DFT results

1. tetragonal (P42/nmc) Hf₀.₅Zr₀.₅O₂:La with La at a cation-site fraction of 12.5% and compensating V_O at an O-site fraction of 3.12%, clamped to the polar phase's (001) plane at +2% biaxial strain, in its own lowest orientation, one quasi-random Hf14Zr14La4O62 cell: r2SCAN+rVV10 (remark: the tetragonal cell is distorted, and is tetragonal only on average) average Bader charge per La atom 2.16 e, average Bader charge per Hf atom 2.73 e, average Bader charge per Zr atom 2.68 e, average Bader charge per O atom -1.36 e
2. tetragonal (P42/nmc) ZrO₂:La with La at a cation-site fraction of 12.5% and compensating V_O at an O-site fraction of 3.12%, clamped to the polar phase's (111) plane at 0% biaxial strain, in its own lowest orientation, one quasi-random Zr28La4O62 cell: r2SCAN+rVV10 (remark: the tetragonal cell is distorted, and is tetragonal only on average) average Bader charge per La atom 2.15 e, average Bader charge per Zr atom 2.69 e, average Bader charge per O atom -1.35 e
3. monoclinic HfO₂, space group P21/c, doped with lanthanum (12.5% of cation sites) and containing 3.12% compensating oxygen vacancies, stress-free, one quasi-random Hf28La4O62 cell: r2SCAN+rVV10 average Bader charge per La atom 2.15 e, average Bader charge per Hf atom 2.71 e, average Bader charge per O atom -1.36 e
4. Pca21-phase HfO₂ doped with 6.25% La and 6.25% Sc (cation-site basis) and containing 3.12% compensating O vacancies (O-site basis), stress-free, one quasi-random Hf28La2Sc2O62 cell: r2SCAN+rVV10 average Bader charge per La atom 2.12 e, average Bader charge per Hf atom 2.72 e, average Bader charge per Sc atom 2.14 e, average Bader charge per O atom -1.37 e